Simulation summary

| Crystal | Space group | Method | Result |
|---|---|---|---|
| CoRhPt2 | P4mm, no. 99 | DFT (r2SCAN) | colour parameter L* 89; colour parameter a* 0.00; CIELAB yellow-blue coordinate b* 4; C* value in CIELAB color space 4 |
| Cs2KNbBr6 | C2/m | r²SCAN+rVV10 | hole eff. mass (b direction) 3.2 m_e; effective mass of holes at 14° to the ab-plane normal 3.8 m_e; mh at 14° to [100] 8.2 m_e |